First-principles data

Task: estimate the r2SCAN+rVV10 result for the reaction Si-H + H2 → Si-H + H2 of one molecule with one Si-H bond in non-crystalline SiCN hydrogenated to 39 at.% H (cell formula Si36N22C28H54) (at one 1.46 Å bond picked for a low product, with the attacked Si bonded to 1 H and 3 N, and the leaving H to 1 Si, in the product) (remark: the glass is a bond-switching model).
Answer: distance between the attacked Si and the attacking H of the molecule 1.45 Å

Task: estimate the r2SCAN+rVV10 result for the reaction Si-CH3 + H2 → Si-H + CH4 of one molecule with one Si-CH3 bond in Si22C22O33H66 supercell representing low-k OSG (SiCOH) with one terminal methyl per Si (at one 1.85 Å bond picked for a low product, with the attacked Si bonded to 3 O and 1 C, and the leaving C to 3 H and 1 Si at angles of 110°, 110° and 113° to the bond, in the product) (remark: the glass is a bond-switching model).
Answer: distance between the attacked Si and the attacking H of the molecule 1.48 Å